Within HSE06 on r2SCAN geometries, an O atom (bonded to 1 In and 2 Ga; 3.12 Å from the defect) at interstitial H (charge -1; as H on metal; nearest metals In at 1.8 Å, Zn at 2.0 Å, Ga at 2.9 Å, Ga at 3.0 Å and Ga at 3.2 Å) in amorphous InGaZnO4 (remark: such values missed their lab check; a learned potential made the glass; usually not the lowest form at this charge; includes a lasting rearrangement of the glass) is found to have a quadrupole coupling C_Q of ¹⁷O of 6.11 MHz.